Computed values

ditantalum silicide [I4/mcm, #140], freestanding [110]-oriented nanowire, 0.48 nm in diameter,, longitudinal transport at 300 K, one 10-atom Ta6Si4 unit per period by PBEsol on rescaled r2SCAN geometries (remark: not checked against measurements) → conductance in the ballistic limit 1.98 G₀, ballistic conductance normalised to cross-sectional area 0.844 ×10¹⁵ S/m², ballistic G/A as a fraction of the bulk value 2.17, conductivity normalised by its bulk value at the same constant τ 2.87, majority-spin ballistic conductance fraction G_maj/(G_maj + G_min) 53 %
hafnium nitride [Fm-3m, #225], freestanding [110]-oriented nanowire, 0.43 nm in diameter,, longitudinal transport at 300 K, one 4-atom Hf2N2 unit per period by PBEsol on rescaled r2SCAN geometries (remark: not checked against measurements; gapped, so only thermal carriers conduct and the value is very unsure; another spin state competes) → conductance in the ballistic limit 0.0005 G₀, ballistic conductance normalised to cross-sectional area 0.0003 ×10¹⁵ S/m², ballistic G/A as a fraction of the bulk value 0.0002, conductivity normalised by its bulk value at the same constant τ 0.000